Calculated properties

1. beta-Sn3N4(0001) slab (P63/m), 6.9 Å thick: PBE (remark: doubtful: it includes the strain energy of another functional's geometry) surface energy γ 1.31 J m-2